First-principles data

- C28H16Cd2N4O8 in P-1: r2SCAN+rVV10 shifted to the HSE06 gap RI at 589 nm (51° from the c axis) 1.63, n(589 nm) at 42° from the b axis 1.90, refractive index n at 48° from [100] (λ = 589 nm) 2.19
- LaCo2Zn3 in Pmma: r²SCAN magnetic moment per atom 0.0 μB per atom
- BaSr3Mn4O12 in P-6m2: r2SCAN+U shifted to the HSE06 gap long-wavelength limit of the optical refractive index n∞ 2.30, high-frequency relative permittivity 5.27, n at 589 nm 2.42, long-wavelength refractive-index anisotropy 0.134, birefringence at 589 nm 0.164, Abbe no. 14
- Co5Ir in Pmmn: r²SCAN magnetic moment per atom 1.7 μB per atom
- Ti2Fe3 in I4/mmm: r²SCAN ρλ along the worst axis 14.0 ×10⁻¹⁶ Ω m², transport spin polarisation 1 %
- KLi2Bi in Pmmn: r2SCAN+rVV10 energy above the convex hull 0.0 meV/atom, cohesive energy per atom 2.28 eV per atom, mass per unit volume 3.82 g/cm^3, ΔHf (incl. SOC) -0.583 eV per atom
- Ag6MgF8 in R-3: r²SCAN VB1–VB2 splitting 0.00 eV
- La2Mg2In in C2/m: r²SCAN volume 29 Å³ per atom